First-principles data

molybdenum (Mo) (Im-3m), freestanding 1.42 nm thick membrane with (100) surface orientation, made, 9 atomic layers thick, [011] transport direction, T = 300 K by RPBE on rescaled r2SCAN geometries (remark: not checked against measurements) → ballistic conductance per unit width 17.3 G₀/nm, ballistic conductance per unit area 0.937 ×10¹⁵ S/m², area-normalized ballistic conductance relative to bulk 0.802, conductivity normalised by its bulk value at the same constant τ 0.427
AlBaGe (P-6m2), r2SCAN-relaxed structure by r2SCAN with spin–orbit coupling (remark: the lattice has imaginary phonons at 295 K in one or more functionals) → ⟨v_F⟩ 5.34 ×10⁵ m/s
pristine (111) face of Cu2O, ordered monolayer of the carboxylic acid C9H18O2 (R-COOH → RCOO* + H*, R = octyl, H* on a surface anion) by BEEF-vdW on rev-vdW-DF2 geometries (remark: this kind of calculation missed its lab check; a non-stoichiometric surface may be more stable; at one density or more, not every molecule is bonded to the surface; at one density or more, protons moved, so the layer isn't quite the equation's product; at one density or more, includes a rearrangement of the surface) → grafting density σ with the lower energy per molecule (tested at 3.23 and 4.84) 3.23 molecules/nm²
amorphous In-Ga-Zn oxide (In:Ga:Zn = 4:2:3), In atom (bonded to 5 O; 3.05 Å from the defect) at an O vacancy holding two H (charge +2; as one H on metal and a hydroxyl; the missing O was bonded to 3 In; nearest metals In at 2.1 Å, In at 2.5 Å, Zn at 2.8 Å, In at 2.9 Å and Zn at 3.4 Å) by r²SCAN (remark: such values missed their lab check, which had only other elements; a learned potential made the glass) → ¹¹⁵In NQCC (C_Q) 315 MHz, quadrupole asymmetry parameter η 0.41
decomposition of adsorbed CH2NH to adsorbed CH2 and adsorbed NH on Al-terminated θ-CuAl2(001) by r2SCAN+rVV10//rev-vdW-DF2 (remark: the same calculation in rev-vdW-DF2 missed its lab check) → reaction barrier measured from the adsorbed reactant 1.59 eV, transition-state energy relative to the gas-phase reactant -1.26 eV
N(CH3)3 adsorbed on Al/Sc-terminated Al3Sc(111) by rev-vdW-DF2 → nearest surface Sc distance from adsorbate N 2.50 angstrom, d(C–N) in the adsorbate 1.48 angstrom
pentatitanium trisilicide (Ti5Si3) (P63/mcm), Li dissolved, rich limits from the elemental reference phases or the onset of spontaneous vacancy formation, neglecting secondary compound phases by r²SCAN (remark: not checked against measurements) → activation energy for interstitial diffusion at equilibrium under Ti-rich conditions, referenced to the most stable site 0.75 eV, activation energy for interstitial diffusion at equilibrium under Si-rich conditions, referenced to the most stable site 1.95 eV
silanol-terminated SiO2 (α-cristobalite, (101) face) with 4.9 single ≡Si–OH sites per nm², C atom (in a molecule with no bond to the surface; bonded to N and 2 C; C-N 1.37 Å, C-C 1.40 to 1.41 Å) of intact adsorbed benzotriazole, adsorbed at a surface density of 0.61 × 10¹⁴ per cm² by r2SCAN+rVV10 → Δz above the uppermost heavy atom of the adsorbate-free surface 2.0 angstrom
isolated system of one neutral cobalt atom and one neutral hafnium atom, zero of energy at infinitely separated atoms, lowest electronic state obtained by scalar-relativistic LDA (remark: not checked against measurements) → E_int at R = 0.7 Å 672.1 eV, E_int at R = 0.8 Å 367.9 eV, E_int at R = 0.9 Å 206.9 eV
Si(100)-(2×1), with one Br on each dimer atom, etch step (*Si)2SiBr2 → the surface without it + SiBr2(g) (SiBr2 leaving; once the site has reacted with 1 HBr), 1.18 nm² cell by r2SCAN+rVV10 (remark: includes the strain of a crowded layer) → Si-Si distance at the transition state (a bond that the reaction breaks, shorter of two) 3.29 Å, Si-Si distance at the transition state (a bond that the reaction breaks, longer of two) 4.30 Å, minimum possible magnitude of the TS imaginary frequency 39 cm-1
interstitial hydrogen in amorphous InGaZnO4, model 6 (168 atoms/cell) by HSE (remark: a learned potential made the glass; not checked against measurements; the RPA puts such levels lower in energy) → thermodynamic transition level (+1/-1) below E_C (most favorable site per charge state, only hydride configurations at q = -1) -0.95 eV, thermodynamic (+1/-1) level measured downwards from the conduction band minimum, with the site optimized separately for each charge state -0.80 eV
amorphous Al2O3/monolayer WSe2 stack, O atom (bonded to 1 H at 0.97 Å and 2 Al at 1.84 to 1.96 Å; 1.3 Å into the amorphous Al2O3 from the interface) in a stack by HSE06 on HSE06+D3(BJ) geometries (remark: one small model of the interface) → ground-state IAO charge of O -0.78 e
gaseous CH3Si(O)(CH3)OCH3 by ωB97M-V//ωB97X-D3(BJ) (remark: not checked against measurements) → electron affinity E(optimized neutral) − E(optimized anion) 3.08 eV
a-Al2O3 with a surface OH coverage of 7.2 per nm², tricarbonyl(cycloheptatriene)molybdenum adsorbed on a full inhibitor layer of acetic acid (bound by AcOH + OH* → C2H3O2* + H2O; 5.4 per nm²), in-plane cell area 1.11 nm², pressure of the gas 10 Pa by transition-state theory on HSE06-D3(BJ)//r2SCAN+rVV10 (remark: not checked against measurements; one patch of a glass that a learned potential made; the reference layer relaxed to a lower form; the slab has a lower form; with estimated vibrations) → log10 of the fractional coverage of physisorbed or chemisorbed intact molecules in equilibrium with the gas at 250 °C, not counting reactions -8.0
Co(0001) with adsorbed BH by rev-vdW-DF2 (remark: this method missed its lab check) → energy of formation from BH3(g) and H2(g) -1.26 eV
wurtzite AlN co-doped with Mg (4.17% of cation sites) and Hf (4.17% of cation sites), no applied stress, one SQS realization with cell contents Al44Mg2Hf2N48 by HSE → longitudinal acoustic velocity along c (open circuit) 10.05 km/s
gas-phase protolysis WH2Cp2 + HCOOH → WH2(HCOO)Cp + CpH by transition-state theory with Eckart tunneling on r2SCAN-D4//ωB97X-D3(BJ) (remark: the same calculation in ωB97M-V missed its lab check on rates) → log10 rate constant (cm3 molecule-1 s-1, 100 °C, high-P limit) -31.1, log10 rate constant (cm3 molecule-1 s-1, 200 °C, high-P limit) -27.6, log10 rate constant (cm3 molecule-1 s-1, 300 °C, high-P limit) -25.3, log10 rate constant (cm3 molecule-1 s-1, 400 °C, high-P limit) -23.6
amorphous Hf41Si11N48, without spin by r²SCAN (remark: not checked against measurements; a learned potential made the glass; rough, from one cell) → bulk modulus 170 GPa
Hf(MeCp)2Me(OMe) adsorbed on amorphous Si3N4 with 4.3 NH2 and 4.3 NH per nm², coverage 0.43 per nm², intact by ωB97M-V//r2SCAN+rVV10 (remark: not checked against measurements; one small patch, and a learned potential made the glass; the surface is metastable, as it has a lower form) → adsorbate binding energy E_b (more negative = stronger binding) -1.13 eV
the gas-phase ion-pair formation e⁻ + Cu(vtms) → Cu⁻ + SiMe3(vinyl)⁺ + e⁻, vtms: vinyltrimethylsilane by r2SCAN-D4//ωB97X-D3(BJ) (remark: not checked against measurements) → thermochemical threshold E_th(0 K) 8.23 eV
alpha-gallium oxide, Na_{Ga} defect, defect charge -2, conc. 1E20 cm-3, temp. 300 K, relaxation-time approx., w/o free-carrier scattering by r2SCAN + T-matrix and Boltzmann transport (remark: this method missed its lab check on dopants that give free carriers; the defect's scattering is probably a little low) → upper cutoff frequency for 50% of the cumulative phonon thermal conductivity 2.5 THz, phonon MFP at 50% thermal conductivity accumulation 68 nm
Ca/W co-doped tetragonal Hf0.5Zr0.5O2 (P42/nmc) with 6.25% Ca and 6.25% W on the cation sites, no applied stress, one SQS realization with cell contents Hf14Zr14Ca2W2O64 by r2SCAN+rVV10 (remark: the tetragonal cell is distorted, and is tetragonal only on average) → average QTAIM atomic charge of Ca 1.60 e, average QTAIM atomic charge of Hf 2.73 e, average QTAIM atomic charge of Zr 2.70 e, average QTAIM atomic charge of W 3.13 e, average QTAIM atomic charge of O -1.34 e
gas-phase reaction HfCl3(NEt2) → HfCl3(NHEt) + C2H4 by PBE0-D3(BJ) → imaginary frequency of the transition state (absolute value) 683 cm-1, r‡(C···H), breaking 1.847 angstrom, r‡(N···C), breaking 1.581 angstrom, N···H separation in the TS structure for the nascent bond 1.107 angstrom
an O vacancy near the interface of monoclinic HfO2(001) on amorphous SiO2, 3.5 Å into the amorphous SiO2 from interface 2, at a site bonded to 2 Si by r²SCAN (remark: one site in one model; includes a wider rearrangement of the stack; the same calculation in HSE06 missed its lab check) → trap energy above the monoclinic HfO2 valence band, +2/0 transition 1.23 eV